Computed values

Crystal	Case	Functional	Remark	Result
CuAu-I ordered In₀.₅Ga₀.₅As	Si-Zn pair (Si_{In}–Zn_{Ga}), In and Ga in alternate (001) planes (the real alloy is mostly random), charge 0, atom: As with 1 Si at 2.39 Å, 1 Ga at 2.52 Å, 1 Zn at 2.54 Å and 1 In at 2.65 Å, 2.4 Å from the defect	PBEsol ΔSCF on r²SCAN geometries	such values missed their lab check; one k-point can split like atoms by about 0.3 eV	As 3d core-level binding energy shift from the defect-free crystal 0.16 eV
B3 aluminum arsenide	Se atom occupying an As lattice site (Se_{As}), charge +1, atom: As with 4 Al at 2.44 to 2.47 Å, 4.0 Å from the defect	r²SCAN ΔSCF	such values missed their lab check; one k-point can split like atoms by about 0.3 eV	As 3d core-level binding energy shift from the defect-free crystal 0.37 eV; initial-state contribution to the As 3d core-level shift relative to the perfect crystal 0.36 eV; final-state contribution to the As 3d core-level shift relative to the perfect crystal 0.01 eV